Calculated properties

At the rev-vdW-DF2//r2SCAN+rVV10 level, the reaction HfI4 → HfI3* + I* on a-TiO2 with a surface OH coverage of 4.1 per nm² (A = 1.46 nm² per cell) (remark: r2SCAN+rVV10 missed its lab check on barriers; one patch of a glass that a learned potential made) shows an activation barrier (from the adsorbed state) of 0.76 eV and a transition-state energy (relative to the separated reactants) of -1.08 eV.

According to rev-vdW-DF2//r2SCAN+rVV10, the reaction O-Hf(MeCp)2(OMe)* + H2O + H2O → O-Hf(MeCp)2(OH)* + MeOH + H2O (co-reactant's ligand exchange; following O-H* + Hf(MeCp)2Me(OMe) → O-Hf(MeCp)2(OMe)* + CH4; the grafted Hf is bonded to one O of the surface) on α-cristobalite SiO2(101) with 4.9 single silanols per nm² (1.63 nm² cell) (remark: r2SCAN+rVV10 missed its lab check on barriers; a higher saddle may lie on the way) has an activation barrier (from the adsorbed state) of 0.86 eV, a transition-state energy (relative to the separated reactants) of -0.29 eV, a reverse barrier (from the adsorbed products) of 0.11 eV and an overall barrier (largest rise from any state to a later one, desorption included) of 1.47 eV.

At the rev-vdW-DF2//r2SCAN+rVV10 level, the reaction H(g) + Cl* → HCl(g) (abstraction by a radical) at a surface Si atom on Cl-covered Si(001)-2×1, with one P atom just under the site (2.36 nm² cell) (remark: r2SCAN+rVV10 missed its lab check on barriers) shows an activation barrier (from the adsorbed state) of 0.07 eV, a transition-state energy (relative to the separated reactants) of 0.00 eV, a reverse barrier (from the adsorbed products) of 1.66 eV and an overall barrier (largest rise from any state to a later one, desorption included) of 0.12 eV.

At the HSE06-D3(BJ)//r2SCAN+rVV10 with a CCSD(T) cluster correction level, the etch step (*Si)SiF3 + HF(g) + NH3(g) → *SiH + NH3(g) + SiF4(g) (HF breaking the last Si-Si back bond, with NH3 as the proton's relay; once the site has reacted with 2 HF) on Si(111), with one H on each top Si atom (1.15 nm² cell) (remark: r2SCAN+rVV10 missed its lab check on barriers) shows an activation barrier (from the adsorbed state) of 0.47 eV, a transition-state energy (relative to the separated reactants) of -0.33 eV, a reverse barrier (from the adsorbed products) of 1.90 eV and an overall barrier (largest rise from any state to a later one, desorption included) of 0.47 eV.

At the RPBE//r2SCAN+rVV10 level, the reaction O-H* + (O)2Hf(C5H5)(NMe2)* → (O)3Hf(C5H5)* + HNMe2 (later ligand exchange; following O-H* + HfCp(NMe2)3 → O-Hf(C5H5)(NMe2)2* + HNMe2 and then O-H* + O-Hf(C5H5)(NMe2)2* → (O)2Hf(C5H5)(NMe2)* + HNMe2; the grafted Hf is bonded to three O of the surface) on hydroxylated m-HfO2(-111) with 2.3 terminal and 2.3 bridging OH groups per nm² (A = 1.31 nm² per surface cell) (remark: r2SCAN+rVV10 missed its lab check on barriers) shows an activation barrier of 1.42 eV, a reverse barrier (from the adsorbed products) of 1.63 eV and an overall barrier (largest rise from any state to a later one, desorption included) of 1.42 eV.

According to rev-vdW-DF2//r2SCAN+rVV10, the reaction Ru(EtCp)2 → Ru(EtCp)* + EtCp* (Ru(EtCp)2 = bis(ethylcyclopentadienyl)ruthenium) on Ru(0001), with a full layer of H in fcc hollows (1.01 nm² cell) (remark: r2SCAN+rVV10 missed its lab check on barriers; crowded by its periodic images; the saddle may be that of another motion) has an activation barrier (from the adsorbed state) of 2.07 eV and a transition-state energy (relative to the separated reactants) of 1.23 eV.

According to optB88-vdW//r2SCAN+rVV10, the reaction C3H9Si* + H2 → C3H10Si + H* at a full inhibitor layer of chlorotrimethylsilane (bound by SiMe3Cl → SiC3H9* + Cl*; 2.0 per nm²) on clean Mo(110) (A = 1.54 nm² per cell) (remark: r2SCAN+rVV10 missed its lab check on layers' densities and losses; a barrierless path may exist; the products lie above the transition state; the saddle covers only an earlier part of the step) has an activation barrier (from the adsorbed state) of 0.21 eV and a transition-state energy (relative to the separated reactants) of 0.11 eV.

According to RPBE//r2SCAN+rVV10, the etch step (*Ge)2SiF2 + HF(g) → (*Ge)SiF3 + *GeH (HF breaking the Si-Ge back bond; once the site has reacted with 1 HF) on Si0.5Ge0.5(100)-(2×1), with one H on each dimer atom (at a site where one Si atom starts bonded to F at 1.60, F at 1.60, Ge at 2.37, Ge at 2.37 Å, 1.22 nm² cell) (remark: r2SCAN+rVV10 missed its lab check on barriers; a lower path may exist; one random arrangement of the alloy) has an activation barrier (from the adsorbed state) of 1.45 eV, a transition-state energy (relative to the separated reactants) of 1.47 eV and a reverse barrier of 2.11 eV.

According to r2SCAN+rVV10, the ligand transfer F* + Si(CH3)4 → CH3* + SiF(CH3)3, which hands CH3 to a top Al atom (originally bonded to 2 O and 2 F) on fluorinated α-phase Al2O3(0001) with 10.2 F per square nanometre (surface area of 1.37 nm² per cell) (remark: this method missed its lab check on barriers; a higher saddle may lie on the way; the starting site has a lower form) has an activation barrier (from the adsorbed state) of 1.03 eV, a transition-state energy (relative to the separated reactants) of 0.68 eV, a reverse barrier (from the adsorbed products) of 1.44 eV and an overall barrier (largest rise from any state to a later one, desorption included) of 1.03 eV.

According to RPBE//r2SCAN+rVV10, the reaction InCH3(g) + H* → InH(CH3)* (insertion in a surface bond) at a surface P atom on H-covered InP(001)-2×2 (one H on each dimer, 1.39 nm² cell) (remark: not checked against measurements; a lower path may exist) has an activation barrier (from the adsorbed state) of 0.65 eV, a transition-state energy (relative to the separated reactants) of 0.63 eV and a reverse barrier of 1.01 eV.

At the optB88-vdW//r2SCAN+rVV10 level, the reaction HBpin → B(pin)* + H* (HBpin = pinacolborane) on clean (100)-oriented TiN surface (A = 1.16 nm² per cell) (remark: r2SCAN+rVV10 missed its lab check on barriers) shows an activation barrier (from the adsorbed state) of 1.32 eV and a transition-state energy (relative to the separated reactants) of -0.27 eV.

According to ωB97M-V//r2SCAN+rVV10, the reaction N-AlCl2* + NH3 → N-AlCl(NH2)* + HCl (co-reactant's ligand exchange; following N-H* + AlCl3 → N-AlCl2* + HCl; the grafted Al is bonded to one N and two NH2 of the surface) on NH2/NH-terminated β-Si3N4(0001) (6.0 NH2 nm⁻², 6.0 NH nm⁻²) (A = 1.50 nm² per surface cell) (remark: r2SCAN+rVV10 missed its lab check on barriers) has an activation barrier (from an intermediate) of 0.80 eV, a transition-state energy (relative to the separated reactants) of 0.35 eV, a reverse barrier (from an intermediate) of 0.80 eV and an overall barrier (largest rise from any state to a later one, desorption included) of 1.72 eV.